Relaxed structures from a DFT study of a Ga vacancy near the interface of pseudomorphic Al0.5Ga0.5N on GaN(0001)

They can include metastable forms and reference structures, such as a clean host or a free molecule. Learned potentials proposed many of the starting structures, and made any amorphous part.

A periodic cell (Al40Ga119N160, charge +2, net moment 1 μB), relaxed in r2SCAN:
319
Lattice="12.7344 0 0 0 11.0283 0 0 0 25.6158" pbc="T T T"
N 3.18 1.833 0.669
N 12.721 1.844 0.71
N 9.525 1.856 0.664
N 4.813 4.537 0.711
N 1.603 4.584 0.67
N 7.961 4.58 0.664
N 11.149 4.609 0.716
N 3.197 7.324 0.712
N -0.001 7.353 0.669
N 6.367 7.351 0.672
N 9.539 7.369 0.708
N 1.59 10.102 0.712
N 4.771 10.1 0.669
N 11.127 10.117 0.67
N 7.921 10.166 0.711
Ga 1.567 0.908 1.343
Ga 11.143 0.913 1.341
Ga 0.01 3.684 1.348
Ga 3.171 3.66 1.346
Ga 1.581 6.421 1.333
Ga 4.788 6.428 1.345
Ga 7.954 6.449 1.342
Ga 11.149 6.451 1.346
Ga 3.165 9.162 1.343
Ga 6.345 9.183 1.346
Ga 9.553 9.206 1.343
Ga 12.722 9.185 1.331
Ga 4.633 0.832 1.375
Ga 8.023 0.919 1.4
Ga 6.403 3.739 1.402
Ga 9.569 3.691 1.355
N 1.589 0.918 3.289
N 4.773 0.915 3.286
N 7.955 0.927 3.309
N 11.131 0.922 3.285
N 0.001 3.677 3.294
N 3.182 3.673 3.289
N 6.375 3.669 3.31
N 9.551 3.678 3.293
N 1.586 6.431 3.285
N 4.779 6.421 3.288
N 7.955 6.426 3.286
N 11.139 6.44 3.292
N 3.182 9.185 3.289
N 6.362 9.184 3.289
N 9.54 9.198 3.286
N 12.725 9.192 3.284
Ga 3.165 1.844 3.949
Ga 12.73 1.84 3.937
Ga 1.587 4.598 3.941
Ga 4.76 4.595 3.95
Ga 11.15 4.604 3.94
Ga 3.178 7.344 3.934
Ga 6.365 7.343 3.943
Ga -0.001 7.356 3.937
Ga 9.55 7.355 3.936
Ga 1.584 10.105 3.934
Ga 4.771 10.088 3.949
Ga 7.951 10.095 3.949
Ga 11.139 10.11 3.939
Ga 6.359 1.833 3.955
Ga 9.563 1.85 3.958
Ga 7.976 4.602 3.959
N 3.181 1.835 5.887
N 6.361 1.836 5.889
N 9.546 1.839 5.893
N 12.73 1.837 5.883
N 1.591 4.593 5.886
N 4.774 4.591 5.888
N 7.957 4.594 5.894
N 11.14 4.596 5.885
N 3.183 7.349 5.881
N 6.364 7.351 5.886
N 9.546 7.353 5.882
N 12.732 7.352 5.884
N 1.588 10.107 5.881
N 4.772 10.108 5.886
N 7.954 10.11 5.887
N 11.137 10.109 5.884
Ga 1.585 0.915 6.532
Ga 4.769 0.916 6.538
Ga 7.955 0.918 6.54
Ga 11.142 0.917 6.535
Ga 3.179 3.675 6.536
Ga 6.364 3.675 6.54
Ga 9.553 3.678 6.54
Ga 12.732 3.675 6.532
Ga 1.589 6.433 6.53
Ga 4.771 6.433 6.535
Ga 7.957 6.436 6.536
Ga 11.14 6.435 6.531
Ga 3.176 9.186 6.531
Ga 6.363 9.188 6.536
Ga 9.549 9.19 6.534
Ga 12.731 9.189 6.529
N 1.588 0.918 8.48
N 4.772 0.917 8.481
N 7.955 0.918 8.484
N 11.139 0.918 8.48
N 3.181 3.674 8.48
N 6.364 3.674 8.485
N 9.548 3.676 8.483
N 12.731 3.675 8.481
N 1.589 6.432 8.477
N 4.772 6.431 8.482
N 7.956 6.433 8.481
N 11.139 6.433 8.48
N 3.18 9.188 8.48
N 6.364 9.189 8.48
N 9.546 9.19 8.482
N 12.73 9.19 8.477
Ga 3.18 1.837 9.122
Ga 6.362 1.836 9.128
Ga 9.55 1.838 9.124
Ga 12.73 1.837 9.123
Ga 1.589 4.596 9.12
Ga 4.771 4.593 9.126
Ga 7.957 4.596 9.124
Ga 11.14 4.595 9.125
Ga 3.178 7.35 9.123
Ga 6.365 7.351 9.123
Ga 9.547 7.351 9.125
Ga 12.732 7.352 9.12
Ga 1.587 10.107 9.122
Ga 4.772 10.107 9.122
Ga 7.954 10.107 9.126
Ga 11.141 10.109 9.121
N 3.182 1.838 11.071
N 6.361 1.836 11.079
N 9.55 1.838 11.073
N 12.728 1.836 11.076
N 1.591 4.596 11.07
N 4.77 4.593 11.077
N 7.958 4.596 11.073
N 11.137 4.594 11.077
N 3.178 7.349 11.076
N -0.001 7.353 11.07
N 6.366 7.352 11.072
N 9.545 7.35 11.077
N 1.586 10.106 11.075
N 4.774 10.109 11.072
N 7.953 10.107 11.078
N 11.141 10.109 11.071
Ga 1.589 0.918 11.706
Ga 4.769 0.916 11.718
Ga 7.957 0.919 11.708
Ga 11.138 0.917 11.717
Ga 3.178 3.674 11.716
Ga 6.365 3.676 11.708
Ga 9.547 3.675 11.718
Ga 12.733 3.676 11.707
Ga 1.586 6.431 11.717
Ga 4.773 6.433 11.707
Ga 7.954 6.432 11.719
Ga 11.141 6.434 11.707
Ga 3.18 9.189 11.706
Ga 6.362 9.187 11.718
Ga 9.549 9.19 11.707
Ga 12.729 9.188 11.717
N 1.619 0.936 13.657
N 4.741 0.899 13.683
N 7.988 0.937 13.661
N 11.109 0.9 13.683
N 0.029 3.694 13.659
N 3.15 3.658 13.681
N 6.396 3.694 13.661
N 9.518 3.658 13.684
N 1.558 6.415 13.682
N 7.926 6.416 13.684
N 4.804 6.451 13.659
N 11.171 6.452 13.66
N 3.211 9.206 13.658
N 6.334 9.17 13.682
N 9.579 9.208 13.66
N 12.7 9.172 13.682
Al 3.179 1.838 14.258
Ga 6.365 1.838 14.272
Al 9.549 1.838 14.261
Ga 12.733 1.838 14.272
Al 1.59 4.595 14.262
Ga 4.773 4.596 14.272
Al 7.958 4.596 14.261
Ga 11.143 4.597 14.273
Ga 3.182 7.351 14.274
Al 6.364 7.351 14.264
Ga 9.55 7.354 14.275
Al 12.733 7.352 14.263
Ga 1.59 10.109 14.272
Al 4.772 10.105 14.259
Ga 7.957 10.108 14.273
Al 11.14 10.109 14.263
N 3.143 1.82 16.155
N 9.517 1.82 16.16
N 0.026 1.855 16.234
N 6.393 1.854 16.236
N 1.558 4.575 16.161
N 4.803 4.612 16.235
N 7.926 4.578 16.161
N 11.172 4.615 16.236
N 6.331 7.332 16.164
N 12.7 7.334 16.161
N 3.212 7.365 16.237
N 9.578 7.372 16.239
N 1.618 10.124 16.234
N 4.739 10.083 16.157
N 7.985 10.125 16.236
N 11.106 10.09 16.163
Al 1.591 0.919 16.791
Ga 4.756 0.908 16.78
Al 7.962 0.92 16.785
Ga 11.134 0.914 16.795
Al 0.004 3.678 16.792
Ga 3.175 3.671 16.796
Al 6.37 3.681 16.785
Ga 9.545 3.674 16.791
Ga 1.582 6.428 16.799
Al 4.777 6.433 16.797
Ga 7.95 6.431 16.797
Al 11.145 6.439 16.794
Al 3.183 9.188 16.793
Ga 6.356 9.185 16.797
Al 9.551 9.195 16.797
Ga 12.724 9.186 16.798
N 1.619 0.936 18.689
N 4.726 0.889 18.74
N 7.993 0.941 18.689
N 0.037 3.697 18.693
N 6.405 3.697 18.689
N 4.811 6.446 18.702
N 11.175 6.461 18.696
N 3.212 9.201 18.692
N 9.576 9.217 18.703
N 11.107 0.902 18.764
N 3.157 3.656 18.766
N 9.524 3.663 18.76
N 1.559 6.413 18.766
N 7.927 6.418 18.768
N 6.335 9.172 18.769
N 12.697 9.174 18.765
Ga 0.006 1.842 19.32
Al 3.172 1.829 19.318
Ga 6.348 1.829 19.264
Al 9.549 1.843 19.307
Al 1.591 4.592 19.322
Ga 4.787 4.592 19.321
Al 7.961 4.596 19.308
Ga 11.157 4.607 19.314
Al 6.361 7.35 19.325
Ga 3.19 7.351 19.328
Ga 9.556 7.363 19.324
Al 12.732 7.353 19.323
Ga 1.596 10.111 19.323
Al 4.761 10.102 19.319
Ga 7.958 10.122 19.322
Al 11.136 10.109 19.324
N 3.135 1.811 21.209
N 6.358 1.835 21.219
N 9.508 1.834 21.217
N 1.567 4.57 21.222
N 7.934 4.571 21.218
N 6.333 7.331 21.229
N 12.702 7.336 21.223
N 4.729 10.075 21.21
N 11.095 10.094 21.227
N 0.021 1.857 21.293
N 4.84 4.58 21.324
N 11.185 4.629 21.288
N 3.226 7.348 21.302
N 9.572 7.389 21.304
N 1.621 10.12 21.295
N 7.972 10.172 21.328
Ga 11.126 0.919 21.835
Al 7.919 0.988 21.762
Ga 3.178 3.649 21.84
Al 6.408 3.612 21.761
Al 0.011 3.681 21.846
Ga 9.568 3.69 21.83
Ga 1.584 6.423 21.849
Ga 7.949 6.43 21.836
Al 11.147 6.454 21.848
Ga 6.338 9.191 21.841
Ga 12.721 9.189 21.85
Al 1.59 0.915 21.852
Ga 4.747 0.9 21.877
Al 4.791 6.41 21.856
Al 3.185 9.178 21.855
Al 9.536 9.219 21.855
N 7.775 1.279 23.737
N 6.589 3.345 23.737
N 0.045 3.7 23.75
N 4.646 0.835 23.779
N 1.595 0.934 23.756
N 11.051 0.914 23.81
N 3.163 3.631 23.813
N 9.572 3.696 23.806
N 1.552 6.401 23.817
N 4.846 6.368 23.765
N 7.912 6.38 23.813
N 11.168 6.488 23.752
N 3.211 9.165 23.759
N 6.315 9.164 23.816
N 12.674 9.182 23.817
N 9.521 9.275 23.765
N 6.783 2.082 24.292
Al 3.189 1.802 24.368
Ga 12.727 1.845 24.37
Al 9.584 1.926 24.398
Ga 4.776 4.509 24.391
Al 1.599 4.586 24.385
Al 8.051 4.595 24.397
Ga 11.192 4.638 24.379
Ga 3.191 7.316 24.373
Al 6.362 7.331 24.389
Al -0.001 7.365 24.385
Ga 9.541 7.378 24.372
Ga 1.591 10.101 24.368
Al 4.75 10.117 24.369
Ga 7.877 10.141 24.392
Al 11.118 10.124 24.388

A periodic cell (Al40Ga119N160, charge +2, net moment 1 μB), relaxed in r2SCAN:
319
Lattice="12.7344 0 0 0 11.0283 0 0 0 25.6158" pbc="T T T"
N 6.126 1.81 0.442
N 3.108 1.838 0.715
N 9.515 1.834 0.652
N 12.701 1.836 0.725
N 1.563 4.592 0.677
N 4.73 4.601 0.735
N 7.926 4.564 0.658
N 11.119 4.587 0.713
N 3.168 7.341 0.723
N 6.35 7.332 0.68
N 9.532 7.33 0.716
N 12.715 7.343 0.676
N 1.574 10.102 0.733
N 4.747 10.068 0.718
N 7.934 10.079 0.697
N 11.121 10.098 0.667
Ga 7.922 0.894 1.211
Ga 11.104 0.9 1.331
Ga 6.32 3.649 1.28
Ga 9.539 9.187 1.343
Ga 12.704 9.179 1.343
Ga 1.534 0.905 1.379
Ga 4.652 0.858 1.359
Ga 9.546 3.635 1.354
Ga 3.115 3.657 1.388
Ga 12.713 3.668 1.363
Ga 1.561 6.426 1.35
Ga 7.931 6.437 1.362
Ga 11.135 6.428 1.358
Ga 4.764 6.459 1.383
Ga 3.152 9.172 1.376
Ga 6.353 9.171 1.354
N 7.899 0.926 3.194
N 6.339 3.648 3.225
N 1.558 0.909 3.318
N 4.739 0.907 3.285
N 11.105 0.909 3.283
N 3.152 3.668 3.313
N 9.524 3.667 3.285
N 12.71 3.67 3.305
N 1.568 6.424 3.298
N 4.757 6.424 3.311
N 7.933 6.416 3.293
N 11.122 6.426 3.3
N 3.158 9.177 3.315
N 6.341 9.173 3.296
N 9.525 9.183 3.289
N 12.707 9.18 3.294
Ga 6.336 1.823 3.919
Ga 9.505 1.82 3.906
Ga 12.695 1.829 3.946
Ga 4.756 4.579 3.931
Ga 7.929 4.575 3.922
Ga 11.117 4.589 3.943
Ga 9.53 7.346 3.939
Ga 12.712 7.347 3.946
Ga 4.752 10.092 3.946
Ga 7.931 10.114 3.905
Ga 11.117 10.101 3.937
Ga 3.147 1.827 3.955
Ga 1.56 4.593 3.958
Ga 3.157 7.34 3.955
Ga 6.349 7.344 3.955
Ga 1.561 10.096 3.951
N 3.163 1.83 5.895
N 6.346 1.831 5.867
N 9.52 1.827 5.861
N 12.709 1.831 5.892
N 1.572 4.589 5.9
N 4.762 4.584 5.878
N 7.932 4.583 5.87
N 11.119 4.587 5.889
N 3.166 7.342 5.898
N 6.351 7.345 5.895
N 9.529 7.345 5.885
N 12.716 7.344 5.893
N 1.572 10.1 5.897
N 4.757 10.103 5.89
N 7.939 10.112 5.862
N 11.122 10.102 5.885
Ga 1.567 0.911 6.535
Ga 4.757 0.912 6.53
Ga 7.936 0.913 6.524
Ga 11.114 0.912 6.522
Ga 3.167 3.67 6.532
Ga 6.348 3.665 6.529
Ga 9.527 3.663 6.518
Ga 12.712 3.669 6.536
Ga 1.572 6.428 6.54
Ga 4.759 6.423 6.534
Ga 7.942 6.421 6.527
Ga 11.122 6.427 6.532
Ga 3.165 9.183 6.537
Ga 6.354 9.188 6.526
Ga 9.527 9.187 6.521
Ga 12.713 9.183 6.533
N 1.579 0.915 8.487
N 4.764 0.916 8.48
N 7.943 0.915 8.476
N 11.125 0.916 8.475
N 3.173 3.672 8.482
N 6.354 3.669 8.481
N 9.535 3.669 8.471
N 12.72 3.672 8.487
N 1.58 6.429 8.488
N 4.764 6.425 8.485
N 7.947 6.424 8.478
N 11.128 6.428 8.484
N 3.172 9.185 8.488
N 6.357 9.186 8.478
N 9.534 9.186 8.476
N 12.72 9.186 8.483
Ga 3.173 1.835 9.12
Ga 6.354 1.833 9.123
Ga 9.537 1.835 9.117
Ga 12.718 1.832 9.119
Ga 1.581 4.591 9.121
Ga 4.764 4.589 9.125
Ga 7.948 4.589 9.118
Ga 11.126 4.589 9.119
Ga 3.173 7.346 9.124
Ga 6.358 7.347 9.117
Ga 9.536 7.348 9.118
Ga 12.722 7.349 9.12
Ga 1.578 10.104 9.121
Ga 4.766 10.106 9.118
Ga 7.946 10.106 9.119
Ga 11.129 10.106 9.114
N 3.182 1.838 11.076
N 6.36 1.836 11.081
N 9.545 1.838 11.073
N 12.726 1.834 11.076
N 1.591 4.593 11.076
N 4.77 4.591 11.083
N 7.954 4.593 11.074
N 11.132 4.59 11.077
N 3.179 7.348 11.082
N 6.364 7.35 11.074
N 9.541 7.348 11.076
N 12.732 7.351 11.073
N 1.585 10.106 11.078
N 4.773 10.11 11.073
N 7.951 10.108 11.077
N 11.139 10.108 11.068
Ga 1.588 0.917 11.703
Ga 4.77 0.917 11.718
Ga 7.954 0.919 11.707
Ga 11.136 0.916 11.711
Ga 3.179 3.674 11.72
Ga 6.364 3.675 11.711
Ga 9.542 3.674 11.717
Ga 12.731 3.674 11.701
Ga 1.586 6.431 11.714
Ga 4.773 6.431 11.71
Ga 7.952 6.428 11.717
Ga 11.139 6.433 11.7
Ga 3.181 9.19 11.704
Ga 6.361 9.187 11.712
Ga 9.547 9.19 11.7
Ga 12.728 9.188 11.712
N 1.627 0.938 13.659
N 4.75 0.903 13.692
N 7.989 0.94 13.667
N 11.115 0.902 13.679
N 0.036 3.695 13.658
N 3.159 3.661 13.693
N 6.4 3.695 13.673
N 9.518 3.661 13.69
N 1.564 6.417 13.684
N 4.809 6.448 13.672
N 7.929 6.412 13.691
N 11.178 6.454 13.656
N 3.218 9.21 13.66
N 6.338 9.172 13.681
N 9.585 9.21 13.656
N 12.708 9.174 13.681
Ga 0.006 1.839 14.269
Al 3.186 1.838 14.259
Ga 6.371 1.843 14.284
Al 9.557 1.838 14.255
Al 1.595 4.598 14.258
Ga 4.783 4.595 14.287
Al 7.959 4.595 14.274
Ga 11.15 4.599 14.264
Al 0.005 7.356 14.257
Ga 3.185 7.357 14.272
Al 6.37 7.356 14.26
Ga 9.558 7.355 14.265
Ga 1.597 10.112 14.273
Al 4.779 10.109 14.258
Ga 7.963 10.107 14.267
Al 11.148 10.111 14.255
N 3.158 1.82 16.161
N 9.533 1.82 16.154
N 0.044 1.858 16.234
N 1.569 4.582 16.16
N 7.926 4.576 16.192
N 11.186 4.617 16.228
N 6.342 7.342 16.162
N 12.713 7.338 16.158
N 3.22 7.378 16.239
N 9.593 7.373 16.229
N 1.633 10.131 16.24
N 4.75 10.092 16.159
N 7.997 10.124 16.231
N 11.122 10.093 16.154
N 6.405 1.865 16.267
N 4.819 4.611 16.274
Al 1.606 0.923 16.8
Ga 4.767 0.91 16.788
Al 7.985 0.916 16.778
Ga 11.152 0.914 16.79
Al 0.015 3.68 16.788
Ga 3.172 3.666 16.789
Al 6.382 3.68 16.836
Ga 9.568 3.67 16.779
Ga 1.593 6.436 16.795
Ga 7.964 6.449 16.783
Al 11.16 6.441 16.786
Al 4.786 6.453 16.787
Ga 0.004 9.19 16.795
Al 3.198 9.2 16.802
Ga 6.366 9.196 16.801
Al 9.57 9.197 16.785
N 1.651 0.947 18.705
N 8.03 0.928 18.674
N 0.052 3.699 18.688
N 9.553 3.661 18.744
N 4.818 6.48 18.692
N 11.197 6.46 18.687
N 3.238 9.225 18.71
N 9.61 9.217 18.683
N 4.748 0.894 18.759
N 11.136 0.904 18.753
N 3.148 3.651 18.767
N 6.417 3.699 18.829
N 1.578 6.423 18.766
N 7.946 6.443 18.752
N 6.341 9.185 18.772
N 12.722 9.179 18.762
Ga 6.4 1.745 19.275
Ga 0.026 1.845 19.325
Al 3.2 1.829 19.347
Al 9.577 1.836 19.313
Al 1.588 4.602 19.322
Ga 4.72 4.648 19.264
Al 8.043 4.641 19.27
Ga 11.18 4.608 19.314
Al 0.012 7.36 19.323
Ga 3.193 7.38 19.334
Al 6.38 7.368 19.325
Ga 9.589 7.375 19.317
Ga 1.611 10.121 19.334
Ga 7.993 10.102 19.326
Al 11.159 10.115 19.323
Al 4.784 10.118 19.357
N 9.548 1.831 21.196
Al 6.391 3.674 21.217
N 1.576 4.587 21.221
N 7.974 4.601 21.196
N 6.347 7.337 21.227
N 12.718 7.341 21.221
N 11.128 10.096 21.218
N 3.206 1.817 21.266
N 6.443 1.844 21.273
N 0.066 1.86 21.291
N 4.808 4.622 21.286
N 11.198 4.62 21.282
N 3.242 7.39 21.309
N 9.603 7.373 21.285
N 1.647 10.135 21.302
N 4.771 10.147 21.279
N 8.008 10.121 21.275
Al 0.022 3.678 21.845
Ga 3.173 3.673 21.844
Ga 9.581 3.66 21.825
Al 4.801 6.446 21.849
Al 11.168 6.44 21.849
Ga 7.974 6.45 21.832
Al 1.623 0.923 21.868
Al 8.017 0.917 21.906
Ga 11.156 0.919 21.858
Ga 4.851 0.975 21.94
Ga 1.598 6.446 21.853
Ga 0.008 9.196 21.858
Al 3.215 9.222 21.876
Ga 6.388 9.201 21.868
Al 9.575 9.203 21.855
N 8.15 0.857 23.707
N 0.051 3.689 23.744
N 9.618 9.185 23.746
N 1.668 0.943 23.765
N 11.164 0.905 23.815
N 9.557 3.648 23.788
N 3.11 3.661 23.813
N 1.574 6.429 23.82
N 4.83 6.429 23.756
N 7.935 6.403 23.802
N 11.198 6.443 23.751
N 6.347 9.152 23.828
N 12.722 9.175 23.82
N 3.264 9.258 23.776
N 4.861 1.021 24.052
Ga 0.021 1.832 24.392
Al 9.547 1.795 24.363
Al 1.543 4.615 24.402
Ga 11.206 4.595 24.383
Al 6.382 7.348 24.409
Al 0.004 7.364 24.397
Ga 3.175 7.405 24.397
Ga 9.607 7.388 24.387
Ga 1.604 10.12 24.404
Ga 7.987 10.142 24.351
Al 11.15 10.114 24.383
Al 3.143 1.869 24.461
Ga 4.505 4.713 24.494
Al 8.293 4.747 24.497
Al 4.837 10.102 24.464
N 5.779 2.008 24.677

A periodic cell (Al40Ga119N160, charge +1), relaxed in r2SCAN:
319
Lattice="12.7344 0 0 0 11.0283 0 0 0 25.6158" pbc="T T T"
N 0 1.833 0.717
N 3.251 1.831 0.676
N 9.475 1.83 0.677
N 4.821 4.53 0.724
N 7.912 4.527 0.678
N 1.601 4.594 0.677
N 11.132 4.596 0.722
N 6.366 7.348 0.678
N 3.214 7.354 0.72
N 9.521 7.355 0.72
N 12.731 7.355 0.677
N 1.605 10.109 0.722
N 11.127 10.108 0.677
N 4.811 10.17 0.677
N 7.922 10.176 0.723
Ga 1.621 0.921 1.341
Ga 11.11 0.915 1.33
Ga 0.004 3.682 1.346
Ga 3.184 3.668 1.347
Ga 9.538 3.668 1.347
Ga 1.594 6.439 1.333
Ga 4.8 6.404 1.349
Ga 7.934 6.397 1.337
Ga 11.138 6.445 1.345
Ga 3.213 9.212 1.343
Ga 6.361 9.185 1.348
Ga 9.53 9.213 1.344
Ga 12.728 9.193 1.336
Ga 4.88 0.978 1.379
Ga 7.845 0.99 1.389
Ga 6.372 3.53 1.39
N 1.599 0.923 3.29
N 4.781 0.92 3.328
N 7.95 0.922 3.335
N 11.133 0.921 3.283
N 0.001 3.678 3.295
N 3.181 3.673 3.295
N 6.368 3.662 3.336
N 9.547 3.673 3.295
N 1.591 6.435 3.287
N 4.778 6.421 3.296
N 7.954 6.419 3.289
N 11.141 6.437 3.294
N 3.193 9.193 3.292
N 6.364 9.182 3.296
N 9.542 9.193 3.292
N 12.731 9.194 3.289
Ga 3.182 1.839 3.947
Ga 9.551 1.838 3.947
Ga 12.732 1.837 3.925
Ga 1.591 4.598 3.935
Ga 4.772 4.589 3.946
Ga 7.96 4.59 3.95
Ga 11.141 4.597 3.932
Ga 6.367 7.343 3.939
Ga 0 7.355 3.932
Ga 3.185 7.35 3.928
Ga 9.545 7.35 3.928
Ga 1.593 10.109 3.928
Ga 4.778 10.104 3.949
Ga 7.954 10.104 3.945
Ga 11.138 10.11 3.931
Ga 6.365 1.834 3.993
N 3.182 1.837 5.897
N 6.365 1.835 5.929
N 9.55 1.837 5.897
N 12.733 1.835 5.881
N 1.591 4.594 5.887
N 4.773 4.592 5.897
N 7.959 4.593 5.899
N 11.141 4.594 5.886
N 6.366 7.349 5.89
N -0.001 7.351 5.885
N 3.183 7.35 5.883
N 9.548 7.351 5.883
N 1.592 10.108 5.882
N 4.775 10.106 5.898
N 7.957 10.106 5.896
N 11.14 10.108 5.884
Ga 1.588 0.916 6.528
Ga 4.769 0.914 6.543
Ga 7.962 0.914 6.543
Ga 11.143 0.917 6.528
Ga 3.18 3.675 6.534
Ga 6.365 3.679 6.544
Ga 9.552 3.675 6.534
Ga 12.732 3.674 6.524
Ga 1.59 6.433 6.524
Ga 4.772 6.432 6.531
Ga 7.959 6.432 6.531
Ga 11.141 6.432 6.524
Ga -0.001 9.189 6.522
Ga 3.18 9.187 6.528
Ga 6.366 9.186 6.534
Ga 9.55 9.187 6.528
N 1.588 0.916 8.483
N 4.771 0.916 8.492
N 7.959 0.915 8.495
N 11.142 0.917 8.481
N 3.181 3.674 8.485
N 6.365 3.676 8.495
N 9.55 3.674 8.485
N 12.732 3.674 8.481
N 1.59 6.431 8.478
N 4.772 6.432 8.486
N 7.958 6.432 8.483
N 11.141 6.431 8.481
N 3.18 9.187 8.484
N 6.365 9.187 8.486
N 9.55 9.187 8.484
N 12.733 9.188 8.477
Ga 3.18 1.837 9.122
Ga 6.364 1.835 9.125
Ga 9.553 1.837 9.121
Ga 12.731 1.836 9.12
Ga 1.589 4.595 9.117
Ga 4.771 4.594 9.125
Ga 7.96 4.595 9.122
Ga 11.141 4.593 9.12
Ga 3.179 7.349 9.121
Ga 6.367 7.35 9.12
Ga 9.55 7.349 9.121
Ga -0.001 7.352 9.115
Ga 1.587 10.106 9.119
Ga 4.773 10.105 9.122
Ga 7.957 10.104 9.124
Ga 11.143 10.107 9.117
N 3.182 1.837 11.075
N 6.363 1.834 11.082
N 9.553 1.837 11.075
N 12.73 1.835 11.078
N 1.591 4.595 11.072
N 4.77 4.592 11.082
N 7.96 4.595 11.076
N 11.14 4.593 11.078
N 3.178 7.348 11.078
N 9.548 7.348 11.078
N 0 7.352 11.071
N 6.367 7.35 11.074
N 1.587 10.105 11.077
N 4.775 10.107 11.076
N 7.956 10.104 11.081
N 11.144 10.108 11.072
Ga 1.589 0.917 11.706
Ga 4.77 0.915 11.716
Ga 7.96 0.917 11.706
Ga 11.14 0.915 11.716
Ga -0.001 3.675 11.707
Ga 3.177 3.674 11.716
Ga 6.367 3.676 11.706
Ga 9.549 3.674 11.716
Ga 1.587 6.43 11.717
Ga 4.774 6.433 11.706
Ga 7.956 6.431 11.717
Ga 11.143 6.432 11.706
Ga 3.181 9.188 11.706
Ga 6.363 9.186 11.716
Ga 9.552 9.188 11.706
Ga 12.73 9.186 11.717
N 1.62 0.934 13.66
N 4.741 0.898 13.685
N 7.99 0.935 13.661
N 11.112 0.898 13.684
N 0.03 3.692 13.662
N 3.148 3.657 13.683
N 6.397 3.694 13.661
N 9.52 3.657 13.683
N 1.558 6.413 13.685
N 7.927 6.415 13.684
N 11.174 6.45 13.662
N 4.804 6.451 13.66
N 3.211 9.206 13.66
N 6.335 9.169 13.683
N 9.583 9.206 13.66
N 12.702 9.17 13.685
Ga -0.001 1.837 14.276
Al 3.179 1.837 14.259
Ga 6.367 1.837 14.269
Al 9.553 1.837 14.259
Al 1.589 4.594 14.265
Ga 4.772 4.595 14.27
Al 7.96 4.595 14.259
Ga 11.143 4.595 14.277
Al 6.366 7.349 14.263
Al -0.001 7.351 14.266
Ga 3.182 7.351 14.275
Ga 9.552 7.351 14.276
Ga 1.591 10.108 14.276
Al 4.773 10.104 14.259
Ga 7.96 10.105 14.27
Al 11.142 10.107 14.265
N 3.143 1.819 16.157
N 9.522 1.819 16.157
N 0.028 1.854 16.239
N 6.395 1.853 16.233
N 1.556 4.575 16.165
N 4.8 4.613 16.232
N 7.929 4.577 16.156
N 11.172 4.612 16.24
N 6.333 7.329 16.162
N 12.7 7.332 16.166
N 3.21 7.367 16.238
N 9.58 7.367 16.239
N 1.62 10.125 16.239
N 4.74 10.082 16.157
N 7.988 10.12 16.232
N 11.109 10.089 16.165
Al 1.592 0.919 16.799
Ga 4.758 0.908 16.78
Al 7.969 0.916 16.779
Ga 11.135 0.913 16.804
Al 0.003 3.676 16.801
Ga 3.173 3.67 16.798
Al 6.37 3.684 16.778
Ga 9.543 3.67 16.799
Ga 1.583 6.428 16.805
Al 4.777 6.434 16.797
Ga 7.952 6.427 16.8
Al 11.146 6.435 16.802
Al 3.185 9.189 16.798
Ga 6.358 9.182 16.797
Al 9.555 9.19 16.798
Ga 12.725 9.185 16.806
N 1.624 0.938 18.7
N 4.732 0.892 18.74
N 8.003 0.932 18.673
N 0.034 3.694 18.702
N 6.402 3.705 18.672
N 4.808 6.451 18.697
N 11.175 6.454 18.702
N 3.217 9.207 18.699
N 9.584 9.208 18.699
N 11.11 0.899 18.771
N 3.151 3.656 18.766
N 9.518 3.655 18.767
N 1.56 6.415 18.772
N 7.927 6.412 18.768
N 6.335 9.169 18.765
N 12.701 9.172 18.772
Ga 6.37 1.838 19.241
Ga 0.007 1.839 19.338
Al 3.179 1.832 19.321
Al 9.545 1.833 19.323
Al 1.586 4.593 19.331
Ga 4.783 4.596 19.318
Al 7.953 4.589 19.321
Ga 11.149 4.6 19.33
Al 6.362 7.346 19.328
Ga 3.192 7.356 19.337
Ga 9.555 7.356 19.335
Al 12.729 7.35 19.335
Ga 1.599 10.112 19.335
Al 4.77 10.105 19.319
Ga 7.965 10.113 19.319
Al 11.136 10.105 19.334
N 3.162 1.814 21.225
N 6.392 1.85 21.174
N 9.497 1.812 21.23
N 1.558 4.576 21.229
N 7.91 4.557 21.227
N 6.331 7.325 21.226
N 12.697 7.334 21.232
N 4.749 10.1 21.223
N 11.099 10.088 21.233
N 0.031 1.851 21.313
N 4.819 4.595 21.297
N 11.17 4.615 21.3
N 3.227 7.371 21.311
N 9.568 7.373 21.309
N 1.629 10.126 21.304
N 7.979 10.142 21.298
Ga 4.814 0.938 21.802
Al 7.905 0.948 21.791
Al 6.368 3.611 21.79
Ga 3.175 3.67 21.849
Ga 6.358 9.177 21.849
Al 1.611 0.921 21.868
Ga 11.12 0.913 21.862
Al 0.003 3.681 21.864
Ga 9.542 3.67 21.851
Ga 1.585 6.435 21.863
Al 4.788 6.415 21.862
Ga 7.941 6.409 21.859
Al 11.141 6.442 21.865
Al 3.203 9.202 21.867
Al 9.538 9.203 21.865
Ga 12.725 9.19 21.863
N 7.701 1.109 23.719
N 6.409 3.349 23.718
N 11.043 0.913 23.828
N 1.693 0.953 23.77
N 5.031 1.059 23.782
N 0.037 3.705 23.761
N 3.152 3.66 23.813
N 9.52 3.656 23.813
N 7.893 6.331 23.825
N 1.569 6.434 23.826
N 4.84 6.38 23.764
N 11.164 6.473 23.763
N 6.338 9.144 23.815
N 12.697 9.194 23.826
N 3.28 9.259 23.769
N 9.528 9.252 23.769
N 6.407 1.855 24.236
Ga 0.006 1.848 24.386
Al 3.262 1.876 24.404
Al 9.473 1.873 24.406
Ga 4.795 4.506 24.399
Al 7.947 4.497 24.407
Al 1.593 4.605 24.397
Ga 11.145 4.608 24.39
Al 6.366 7.316 24.401
Ga 9.521 7.348 24.389
Ga 3.22 7.355 24.388
Al 12.73 7.367 24.398
Ga 1.616 10.119 24.392
Al 11.116 10.117 24.4
Al 4.858 10.152 24.405
Ga 7.89 10.159 24.399
